At the r²SCAN+rVV10 level, a (111) superlattice composed of the perovskites SrTiO3 and SrSnO3 (1 and 1 cation planes in turn, stress-free, space group P21/c) (remark: not checked against measurements) shows an effective coordination number of Sn of 6, a largest displacement of Sn from its ideal site of 0.00 Å, a mean bond length of Ti of 1.956 Å, a shortest bond of Ti of 1.955 Å, an effective coordination number of Ti of 6 and a largest displacement of Ti from its ideal site of 0.00 Å.
At the B3LYP-D4/C-PCM with no outer waters level, [TiF(H2O)5]³⁺ in aqueous solution (octahedral, singlet) shows a bond length from Ti to F of 1.748 Å, a shortest bond length from Ti to water of 1.974 Å and a longest bond length from Ti to water of 2.034 Å.
According to r2SCAN, an In atom (bonded to 6 O; 3.80 Å from the defect) at interstitial H (charge +1; as a hydroxyl; nearest metals Ga at 2.4 Å, In at 2.5 Å, Ga at 2.5 Å, In at 2.6 Å and In at 3.3 Å) in amorphous In-Ga oxide (In:Ga = 3:1) (remark: such values missed their lab check, which had only other elements; a learned potential made the glass) has a quadrupole coupling C_Q of ¹¹⁵In of -245 MHz and a field-gradient asymmetry η of 0.24.
At the transition-state theory on rev-vdW-DF2//r²SCAN+rVV10 level, the reaction Hf(NMe2)4 → C8H23HfN4* + H* (by C-H scission; Hf(NMe2)4 = tetrakis(dimethylamido)hafnium) at a full inhibitor layer of benzenethiol (bound by PhSH → C6H5* + S* + ½ H2; 2.0 per nm²), less one molecule per cell, on bare W(110) (1.48 nm² cell, gas at 10 Pa) (remark: not checked against measurements; assumes that the H is carried off; with estimated vibrations) shows a log10 of the net rate per site in s⁻¹, ignoring competing reactions (150 °C) of 3.9, a log10 of the net rate per site in s⁻¹, ignoring competing reactions (250 °C) of 2.2 and a log10 of the net rate per site in s⁻¹, ignoring competing reactions (350 °C) of 0.8.
According to a collision-limit estimate on PBE0-D3(BJ), the gas-phase reaction AuCl(C2Me2) → AuCl + butyne (C2Me2: 2-butyne, butyne: 2-butyne) (remark: not checked against measurements) has a log10 of an upper bound on the high-pressure rate constant in s⁻¹ (200 °C) of -5.1, a log10 of an upper bound on the high-pressure rate constant in s⁻¹ (300 °C) of -1.2 and a log10 of an upper bound on the high-pressure rate constant in s⁻¹ (400 °C) of 1.5.
At the r2SCAN level, Si3Ge (P-4m2) doped with antimony to 7.5×10²⁰ cm⁻³ (2.08% of the silicon sites) (ordered alloy, periodic array of neutral dopants, site beside 2 Si and 2 Ge, at the undoped r2SCAN lattice, site symmetry mm2, no spin-orbit coupling) (remark: not checked against measurements; another form is close in energy, and other methods may prefer it) shows a dopant scattering potential for electrons (rms matrix element times cell volume, between states 0.57 Å⁻¹ apart and 0.21 eV from the band edge) of 7 eV Å³.
According to RPBE at r²SCAN's lattice, the Si_{N}–Ge_{Si} pair in β-Si3N4 (charge +3, Cs symmetry, local vibrational mode: the highest of 4, mainly a stretch of N-Si) (remark: may lie within the host's longitudinal optical band) has a harmonic wavenumber of 1130 cm-1.
At the r2SCAN level, an O atom (bonded to 1 In, 1 Ga and 1 Zn at 1.87 to 2.07 Å) in InGaZnO4 in a low-density amorphous state at 5.24 g/cm³ (defect-free, quenched sample 1) (remark: such values missed their lab check; a learned potential made the glass; the sign means little, as η is near 1) shows a quadrupole coupling C_Q of ¹⁷O of -4.39 MHz and a field-gradient asymmetry η of 0.94.
At the r²SCAN-D4/SMD//B3LYP-D4 level, NH3-promoted Si–N hydrolysis of the silicon nitride model cluster Si(OH)3-NH2 in water (3 further explicit waters, etchant at 1 mol/L, associative path) (remark: this method missed its lab check) shows a Gibbs energy of the reactant complex relative to the separated reactants (25 °C) of 13.1 kJ/mol, a Gibbs energy of the first transition state relative to the separated reactants (Si-O forms and H transfer, 25 °C) of 34.6 kJ/mol, a Gibbs energy of the first intermediate relative to the separated reactants (adduct, 25 °C) of 2.8 kJ/mol, a Gibbs energy of the second intermediate relative to the separated reactants (adduct, 25 °C) of -11.2 kJ/mol, a Gibbs energy of the third transition state relative to the separated reactants (Si-N breaks, 25 °C) of 1.4 kJ/mol and a Gibbs energy of the product complex relative to the separated reactants (25 °C) of -49.2 kJ/mol.
At the r²SCAN+rVV10//rev-vdW-DF2 level, an adlayer of dmpd on Ru(0001) (1.59 nm² cell, dmpd: 2,4-dimethylpentadienyl) (remark: not checked against measurements) shows a mean formation energy per adsorbate (0.6 per nm², against CH4(g) and H2(g)) of 4.29 eV, a mean formation energy per adsorbate (1.3 per nm², against CH4(g) and H2(g)) of 4.48 eV, a mean formation energy per adsorbate (1.9 per nm², against CH4(g) and H2(g)) of 4.61 eV, a mean formation energy per adsorbate (2.5 per nm², against CH4(g) and H2(g)) of 5.05 eV and a mean formation energy per adsorbate (3.8 per nm², against CH4(g) and H2(g)) of 6.28 eV.
According to RPBE, paired Lu and Si vacancies in LuSi (space group Cmcm, No. 63) (remark: not checked against measurements) has a binding energy (positive if they attract) (Si vacancy and Lu vacancy) of 0.66 eV.
At the rev-vdW-DF2 level, the reaction Ta(N(CH3)2)3* → Ta(N(CH3)2)2* + N(CH3)2* on N-terminated ε-TaN(10-11) (remark: this method missed its lab check) shows an activation barrier from the adsorbed reactant of 0.56 eV.
According to r2SCAN, an O atom (bonded to 2 In and 1 Zn; 2.94 Å from the defect) at interstitial H (charge -1; as H on metal; nearest metals Zn at 1.7 Å, In at 1.8 Å, In at 2.4 Å, In at 3.1 Å and Zn at 3.6 Å) in amorphous 2:1:2 indium-gallium-zinc oxide (remark: such values missed their lab check; a learned potential made the glass; usually not the lowest form at this charge) has a quadrupole coupling C_Q of ¹⁷O of 5.39 MHz and a field-gradient asymmetry η of 0.33.
At the r2SCAN level, Ca-doped polar orthorhombic (Pca2_1) HfO2 with Ca on 3.12% of cation sites, compensating vacancies on 1.56% and uncompensated vacancies on 1.56% of the O sites (stress-free, one quasi-random Hf31CaO62 cell) (remark: not checked against measurements) shows a lattice constant a of 5.246 Å, a lattice constant b of 5.030 Å and a lattice constant c of 5.072 Å.
At the r²SCAN-D4//ωB97X-D3(BJ) level, F⁻ formation from gaseous SiHF2Br by electron-induced ion-pair dissociation, leaving SiHFBr⁺ (remark: not checked against measurements) shows a thermochemical threshold energy at 0 K of 11.36 eV.
At the ωB97M-V//ωB97X-D3(BJ) level, gaseous BH3(py) (name: trihydrido(pyridine)boron) shows a H 1s share of the orbital emptied by vertical ionization of 44 %, a B 2p share of the orbital emptied by vertical ionization of 30 %, a C 2p share of the orbital emptied by vertical ionization of 16 %, a N 2p share of the orbital emptied by vertical ionization of 7 % and a root-mean-square radius of the orbital emptied by vertical ionization of 1.9 Å.
At the optB88-vdW//rev-vdW-DF2 level, adsorbed BH3 on Mo(110) with preadsorbed (CH3)3CN at 1.7 per nm² (1.75 nm² cell) (remark: the same calculation in rev-vdW-DF2 missed its lab check on clean surfaces) shows an adsorption energy (negative if bound) of -2.86 eV.
At the r2SCAN level, Al on C's site in TaC (space group Fm-3m) (rich limits set by the pure elements or spontaneous vacancies, ignoring other compounds) (remark: not checked against measurements) shows a solution energy (Ta-rich, Al from bulk Al) of 5.36 eV and a solution energy (C-rich, Al from bulk Al) of 5.99 eV.
According to rev-vdW-DF2, CH2 on Al/Ni-terminated NiAl(110) with 5.3 preadsorbed CH3 per nm² (0.94 nm² cell) (remark: this method missed its lab check on clean surfaces) has a formation energy (against CH4(g) and H2(g)) of 1.29 eV and a change in adsorption energy from the clean surface (positive if weaker) of -0.18 eV.
According to r2SCAN, YAg2In (space group Fm-3m) (r2SCAN structure) has a product ρλ of resistivity and mean free path (constant mean free path) of 16.4 ×10⁻¹⁶ Ω m².
According to HSE06, a Si dangling bond (backed by three Si, a centre of the Pb family) near the interface of SiO2 on a Si(110) substrate (0.9 Å into the Si from interface 2) (remark: one site in one model; this method failed its lab check) has a vertical level above valence band of Si (charge 0 to -1) of 1.39 eV, a relaxation energy after the vertical transition (charge 0 to -1) of 0.26 eV, a vertical level above valence band of Si (charge -1 to 0) of 0.74 eV, a relaxation energy after the vertical transition (charge -1 to 0) of 0.39 eV and a mass-weighted displacement ΔQ between the charge states (0/-1) of 2.8 amu^½ Å.
According to binary-encounter-Bethe (BEB) theory on Hartree-Fock orbitals with an ωB97M-V threshold, gaseous HfCl(NH3) (name: amminechlorohafnium) (remark: not checked against measurements; its ionization threshold is unsure; Hartree-Fock's electronic state may differ from DFT's) has a peak total electron-impact ionization cross section of 12.9 Å² and an electron energy at the peak of the ionization cross section of 57 eV.
According to PBE0-D3(BJ), gaseous ZrF4(NCMe) (NCMe: acetonitrile) has a Zr-F distance (centre to ligand) of 1.910 Å, a Zr-N distance (centre to ligand) of 2.448 Å, an intrinsic atomic orbital charge on the central Zr of 1.91 e and a Bader charge on the central Zr of 2.80 e.
According to RPBE//r²SCAN+rVV10, the reaction P (second layer) + Si (top layer) → P (top layer) + Si (second layer) (direct exchange between the top two layers; the two bonded atoms swap places directly, with no adatom or vacancy to help) on clean Si(001)-2×1, strained by +3.0% in its plane (2.51 nm² cell) (remark: not checked against measurements; a bare dimer is flat rather than buckled in some state; its electronic state is in doubt; on this stretched face a flat dimer may be lower) has a reaction energy of -0.46 eV.
According to r²SCAN+rVV10, the reaction H* + H* → H2(g) (recombinative desorption) at two neighbouring top atoms (N-H and N-H) on H/GaN(000-1) (H on three top atoms in four, 1.05 nm² cell) (remark: not checked against measurements) has a reaction energy (to the separated products) of 4.79 eV.
According to B2GP-PLYP-D3(BJ)//ωB97X-D3(BJ), the gas-phase dissociative electron attachment e⁻ + BH(OiPr) → B(OiPr) + H⁻ (remark: not checked against measurements) has a thermochemical threshold energy at 0 K of 1.87 eV.
At the PBEsol level, a Cl_{Si} center in Ni3Si (space group Pm-3m, No. 221) (remark: not checked against measurements) shows a formation energy relative to that of Cl's most stable site (extreme Ni-rich limit, where a native defect costs no energy) of 0.00 eV, a formation energy relative to that of Cl's most stable site (extreme Si-rich limit, where a native defect costs no energy) of 0.56 eV and a formation energy relative to that of Cl's most stable site (chemical potentials midway between their two extremes) of 0.00 eV.
According to PBEsol ΔSCF on r²SCAN geometries, an N atom (bonded to 6 Ti at 2.10 to 2.12 Å; 4.3 Å into the electrode from the electrode's outer plane) in a stack of amorphous Al2O3 film with TiN(001) top and bottom electrodes and 5.2 × 10¹⁴ cm⁻² of extra oxygen (remark: atoms' shifts narrowly missed their lab check; one small model of the interface; the stack has a lower, rebuilt form) has a core-level N 1s binding energy (from the Fermi level, calibrated to one measured line) of 397.50 eV, a core-level N 1s binding-energy shift (relative to the mean line inside the electrode) of 0.00 eV, an initial-state part of the N 1s shift (relative to the mean line inside the electrode) of 0.00 eV and a final-state (screening) part of the N 1s shift (relative to the mean line inside the electrode) of 0.00 eV.
According to r2SCAN, C on O's site next to Si on Zr's site in monoclinic ZrO2 (space group P21/c) (charge +4, at a 3-fold site of O, C1 symmetry, local vibrational mode: the 3rd highest of 3) has a share of the mode's kinetic energy (on an O 1.30 Å from the defect's C) of 0.27, a share of the mode's kinetic energy (on an O 1.26 Å from the defect's C) of 0.27, a share of the mode's kinetic energy (on the defect's Si) of 0.20, a share of the mode's kinetic energy (on the defect's C) of 0.16 and a share of the mode's kinetic energy (on an O 1.70 Å from the defect's Si) of 0.07.
According to ωB97X-D3(BJ), gaseous ZnEt(iBu) (name: ethyl(isobutyl)zinc) has a Zn-C distance (center to ligand) of 1.957 Å and a C-Zn-C angle of 178 degrees.
At the ωB97M-V/SMD//B3LYP-D4 level, the Ge–H oxidation reaction between Ge(OH)3-H and H2O2 in water (3 further explicit waters, etchant at 1 mol/L, multistep oxidation) (remark: this method missed its lab check; probably too high, as this functional overestimates saddles with a long O-O bond) shows a Gibbs energy of the second transition state relative to the separated reactants (H-O forms, Ge-H breaks and O-O breaks, 25 °C) of 139.9 kJ/mol.
According to LAK on r²SCAN geometries, an In atom (bonded to 6 O at 2.04 to 2.32 Å) in amorphous oxide of In and Ga in the atomic ratio 1:5 (defect-free, quenched sample 2) (remark: such values missed their lab check, which had only other elements; a learned potential made the glass) has a quadrupole coupling C_Q of ¹¹⁵In of 198 MHz.